Computed values

At the r2SCAN+rVV10 level, FeGeOSe in Pca21 shows a field gradient Vzz (Fe) of 7.73 ×10²¹ V/m², a field gradient's asymmetry (Fe) of 0.26, a field gradient Vzz (Ge) of -9.02 ×10²¹ V/m², a field gradient's asymmetry (Ge) of 0.63, a quadrupole coupling size (Ge) of 42.7 MHz and a highest NQR line (Ge) of 6.89 MHz. At the DFT (r2SCAN) level, Na2CdCl4 in Pbam shows a field gradient Vzz (Na) of 0.42 ×10²¹ V/m², a field gradient's asymmetry (Na) of 0.83, a quadrupole coupling size (Na) of 1.06 MHz, a highest NQR line (Na) of 0.586 MHz, a field gradient Vzz (Cd) of -4.02 ×10²¹ V/m² and a field gradient's asymmetry (Cd) of 0.59. At the DFT (r2SCAN) level, Zr2Rh2Ga3 in C2/m shows a field gradient Vzz (Zr) of -3.82 ×10²¹ V/m², a field gradient's asymmetry (Zr) of 0.05, a quadrupole coupling size (Zr) of 16.3 MHz, a highest NQR line (Zr) of 4.88 MHz, a field gradient Vzz (Rh) of 5.31 ×10²¹ V/m² and a field gradient's asymmetry (Rh) of 0.71. At the DFT (r2SCAN) level, Mg2Ti3VS8 in Cm shows a field gradient Vzz (V) of -0.47 ×10²¹ V/m², a field gradient's asymmetry (V) of 0.73, a quadrupole coupling size (V) of 0.591 MHz and a highest NQR line (V) of 0.119 MHz. At the DFT (r2SCAN) level, YAuGe in P-62m shows a field gradient Vzz (Y) of 1.05 ×10²¹ V/m² and a field gradient's asymmetry (Y) of 0.65. At the DFT (r2SCAN) level, MnTi3Se6 in R-3 shows a field gradient Vzz (Mn) of -2.23 ×10²¹ V/m², a field gradient's asymmetry (Mn) of 0.00, a quadrupole coupling size (Mn) of 17.8 MHz, a highest NQR line (Mn) of 5.35 MHz, a field gradient Vzz (Se) of 4.75 ×10²¹ V/m² and a field gradient's asymmetry (Se) of 0.12. According to DFT (r2SCAN), Mg2PdCu2 in R-3m has a field gradient Vzz (Mg) of 0.97 ×10²¹ V/m², a field gradient's asymmetry (Mg) of 0.00, a quadrupole coupling size (Mg) of 4.68 MHz, a highest NQR line (Mg) of 1.40 MHz, a field gradient Vzz (Pd) of -9.94 ×10²¹ V/m² and a field gradient's asymmetry (Pd) of 0.00. According to DFT (r2SCAN), Ti6ZnAl in P4/mmm has a field gradient Vzz (Zn) of 0.09 ×10²¹ V/m², a field gradient's asymmetry (Zn) of 0.00, a quadrupole coupling size (Zn) of 0.271 MHz, a highest NQR line (Zn) of 0.081 MHz, a field gradient Vzz (Al) of -0.28 ×10²¹ V/m² and a field gradient's asymmetry (Al) of 0.00. According to r2SCAN+rVV10, Y3TiBi5 in P63/mcm has a field gradient Vzz (Y) of 1.71 ×10²¹ V/m², a field gradient's asymmetry (Y) of 0.06, a field gradient Vzz (Ti) of -4.06 ×10²¹ V/m², a field gradient's asymmetry (Ti) of 0.00, a quadrupole coupling size (Ti) of 24.2 MHz and a highest NQR line (Ti) of 5.19 MHz. According to DFT (r2SCAN), TiVW in Imma has a field gradient Vzz (Ti) of -0.26 ×10²¹ V/m², a field gradient's asymmetry (Ti) of 0.19, a quadrupole coupling size (Ti) of 1.54 MHz, a highest NQR line (Ti) of 0.329 MHz, a field gradient Vzz (V) of -1.42 ×10²¹ V/m² and a field gradient's asymmetry (V) of 0.89. At the DFT (r2SCAN) level, Rb2SrPuO6 in Fm-3m shows a field gradient Vzz (Rb) of 0.00 ×10²¹ V/m², a field gradient Vzz (Sr) of 0.00 ×10²¹ V/m², a field gradient Vzz (Pu) of 0.00 ×10²¹ V/m², a field gradient Vzz (O) of 5.08 ×10²¹ V/m², a field gradient's asymmetry (O) of 0.00 and a quadrupole coupling size (O) of 3.15 MHz. According to DFT (r2SCAN), WRh3Zn2 in P4/mmm has a field gradient Vzz (W) of 1.78 ×10²¹ V/m², a field gradient's asymmetry (W) of 0.00, a field gradient Vzz (Zn) of -0.24 ×10²¹ V/m², a field gradient's asymmetry (Zn) of 0.00, a quadrupole coupling size (Zn) of 0.708 MHz and a highest NQR line (Zn) of 0.213 MHz. At the DFT (r2SCAN) level, DyIrSi in Pnma shows a field gradient Vzz (Si) of 1.84 ×10²¹ V/m² and a field gradient's asymmetry (Si) of 0.05. According to DFT (r2SCAN), ZrMnGa in Imma has a field gradient Vzz (Zr) of 3.74 ×10²¹ V/m², a field gradient's asymmetry (Zr) of 0.84, a quadrupole coupling size (Zr) of 15.9 MHz, a highest NQR line (Zr) of 4.32 MHz, a field gradient Vzz (Mn) of 2.66 ×10²¹ V/m² and a field gradient's asymmetry (Mn) of 0.73. At the r2SCAN+U level, YCrF7 in P21/c shows a field gradient Vzz (Y) of -4.82 ×10²¹ V/m², a field gradient's asymmetry (Y) of 0.56, a field gradient Vzz (Cr) of -10.9 ×10²¹ V/m², a field gradient's asymmetry (Cr) of 0.12, a quadrupole coupling size (Cr) of 39.4 MHz and a highest NQR line (Cr) of 19.7 MHz. At the r2SCAN+rVV10 level, Ba2MgBiSb in Cmc21 shows a field gradient Vzz (Mg) of -0.63 ×10²¹ V/m², a field gradient's asymmetry (Mg) of 0.84, a quadrupole coupling size (Mg) of 3.03 MHz, a highest NQR line (Mg) of 0.823 MHz, a field gradient Vzz (Bi) of -22.8 ×10²¹ V/m² and a field gradient's asymmetry (Bi) of 0.26. At the DFT (r2SCAN) level, La2Mn3Ge5 in Ibam shows a field gradient Vzz (La) of -3.03 ×10²¹ V/m², a field gradient's asymmetry (La) of 0.23, a quadrupole coupling size (La) of 15.1 MHz and a highest NQR line (La) of 3.22 MHz. According to DFT (r2SCAN), Hf3Co2 in Immm has a field gradient Vzz (Co) of -1.64 ×10²¹ V/m², a field gradient's asymmetry (Co) of 0.88, a quadrupole coupling size (Co) of 16.6 MHz and a highest NQR line (Co) of 3.27 MHz. According to DFT (r2SCAN), NaCoZrSe3 in P21/m has a field gradient Vzz (Na) of 0.55 ×10²¹ V/m², a field gradient's asymmetry (Na) of 0.04, a quadrupole coupling size (Na) of 1.38 MHz, a highest NQR line (Na) of 0.688 MHz, a field gradient Vzz (Co) of 2.42 ×10²¹ V/m² and a field gradient's asymmetry (Co) of 0.06. At the r2SCAN+rVV10 level, Sr(ClO2)2 in Ccce shows a field gradient Vzz (Sr) of 4.17 ×10²¹ V/m², a field gradient's asymmetry (Sr) of 0.29, a quadrupole coupling size (Sr) of 30.7 MHz, a highest NQR line (Sr) of 5.09 MHz, a field gradient Vzz (Cl) of -54.8 ×10²¹ V/m² and a field gradient's asymmetry (Cl) of 0.47. According to r2SCAN+rVV10, C12H14Cl2O5S in P-1 has a field gradient Vzz (S) of -20.5 ×10²¹ V/m², a field gradient's asymmetry (S) of 0.40, a quadrupole coupling size (S) of 34.4 MHz and a highest NQR line (S) of 17.7 MHz. According to r2SCAN+rVV10, YFe in R-3m has a field gradient Vzz (Y) of 2.03 ×10²¹ V/m², a field gradient's asymmetry (Y) of 0.00, a field gradient Vzz (Fe) of 5.58 ×10²¹ V/m² and a field gradient's asymmetry (Fe) of 0.00. At the DFT (r2SCAN) level, Am3NbO6 in P21/c shows a field gradient Vzz (Nb) of -2.62 ×10²¹ V/m², a field gradient's asymmetry (Nb) of 0.36, a quadrupole coupling size (Nb) of 20.3 MHz and a highest NQR line (Nb) of 3.34 MHz. At the DFT (r2SCAN) level, Ti6FeZn in I4/mmm shows a field gradient Vzz (Fe) of -1.13 ×10²¹ V/m², a field gradient's asymmetry (Fe) of 0.00, a field gradient Vzz (Zn) of -1.25 ×10²¹ V/m², a field gradient's asymmetry (Zn) of 0.00, a quadrupole coupling size (Zn) of 3.69 MHz and a highest NQR line (Zn) of 1.11 MHz.